rhombohedral ordered ScP0.8Sb0.2 (space group R-3m, rhombohedral) | SevenNet-l3i5 (machine-learned potential) | arithmetic mean of the Voigt and Reuss shear moduli: 32.23 GPa | polycrystalline Young's modulus (Hill): 86.34 GPa | single-crystal elastic constant C11: 130.2 GPa | single-crystal elastic constant C12: 69.76 GPa | single-crystal elastic constant C13: 69.80 GPa | single-crystal elastic constant C33: 127.8 GPa
rhombohedral C1 Sb1 Zr6 (space group R-3, rhombohedral) | MACE-MPA-0 (machine-learned potential) | arithmetic mean of the Voigt and Reuss shear moduli: 42.00 GPa | polycrystalline Young's modulus (Hill): 111.4 GPa | single-crystal elastic constant C11: 172.7 GPa | single-crystal elastic constant C12: 78.64 GPa | single-crystal elastic constant C13: 72.46 GPa | single-crystal elastic constant C33: 172.2 GPa
cubic K2 O6 Po1 Zr1 (space group Fm-3m, cubic) | PET-MAD-S 1.6 (machine-learned potential) | arithmetic mean of the Voigt and Reuss shear moduli: 97.04 GPa | polycrystalline Young's modulus (Hill): 239.8 GPa | single-crystal elastic constant C11: 345.4 GPa | single-crystal elastic constant C12: 53.76 GPa | single-crystal elastic constant C44: 73.48 GPa | Hill-averaged Poisson ratio: 0.235
Cu2MnSiSSe3 (space group Cm), on the lattice of Cu2CdSiSSe3 | PET-OMat-S (machine-learned potential) | arithmetic mean of the Voigt and Reuss shear moduli: 25.42 GPa | polycrystalline Young's modulus (Hill): 65.78 GPa | Hill-averaged Poisson ratio: 0.294 | longitudinal acoustic velocity (polycrystalline average): 4.399 km/s | transverse sound velocity vt of the polycrystalline aggregate: 2.376 km/s | θD^el: 281.4 K
CuHg2GaS4 (space group I-42m) | r²SCAN | arithmetic mean of the Voigt and Reuss shear moduli: 22.24 GPa | polycrystalline Young's modulus (Hill): 60.28 GPa | single-crystal elastic constant C11: 85.88 GPa | single-crystal elastic constant C12: 57.78 GPa | single-crystal elastic constant C13: 61.59 GPa
tetragonal Ga2 In1 Ru8 Ti2 Zn3 (space group I4/mmm, tetragonal) | PET-OMat-S (machine-learned potential) | arithmetic mean of the Voigt and Reuss shear moduli: 72.44 GPa | polycrystalline Young's modulus (Hill): 192.6 GPa | single-crystal elastic constant C11: 251.6 GPa | single-crystal elastic constant C12: 152.7 GPa | single-crystal elastic constant C13: 159.0 GPa | single-crystal elastic constant C33: 249.0 GPa
hexagonal Ge3 Pd2 (space group P63/mmc, hexagonal) | PET-OMAD-S (machine-learned potential) | arithmetic mean of the Voigt and Reuss shear moduli: 19.98 GPa | polycrystalline Young's modulus (Hill): 56.72 GPa | single-crystal elastic constant C11: 131.9 GPa | single-crystal elastic constant C12: 114.6 GPa | single-crystal elastic constant C13: 95.29 GPa | single-crystal elastic constant C33: 188.6 GPa
Zr2GeP3 (space group P-4m2) | PET-MAD-S 1.6 (machine-learned potential) | arithmetic mean of the Voigt and Reuss shear moduli: 64.63 GPa | polycrystalline Young's modulus (Hill): 162.8 GPa | single-crystal elastic constant C11: 191.4 GPa | single-crystal elastic constant C12: 56.87 GPa | single-crystal elastic constant C13: 71.40 GPa | single-crystal elastic constant C33: 242.5 GPa